Crystal & Symmetry & Method & Number of interstitial electrons per formula unit \\
\hline
monoclinic Y$_{6}$CN$_{2}$S$_{2}$ & C2/m, No. 12 & r2SCAN & 0.43 \\
monoclinic Y$_{6}$As$_{5}$ & C2/m, No. 12 & r²SCAN+rVV10 & 0.18 \\
hexagonal Y$_{7}$P$_{3}$ & P6$_{3}$mc, No. 186 & r²SCAN+rVV10 & 0.13 \\
cubic PbCo$_{6}$Y$_{12}$ & Im-3, No. 204 & r2SCAN & 1.44 \\
BaMg9Zn3 & C2/m & r2SCAN & 0.64 \\
cubic In$_{2}$Ca$_{6}$O & Fm-3m, No. 225 & r2SCAN & 0.55 \\
hexagonal Sr$_{5}$P$_{3}$ & P6$_{3}$/mcm, No. 193 & r²SCAN+rVV10 & 0.39 \\
orthorhombic Y$_{4}$C$_{2}$As & Cmcm, No. 63 & r2SCAN & 0.11 \\